{"compound": "cubic Co2FeTl", "space_group": "Fm-3m, No. 225", "method": "SevenNet-l3i5 (machine-learned potential)", "B_0 [GPa]": 114}
{"compound": "monoclinic Ag3Pd3Sn2", "space_group": "Pm, No. 6", "method": "SevenNet-0 (machine-learned potential)", "B_0 [GPa]": 95}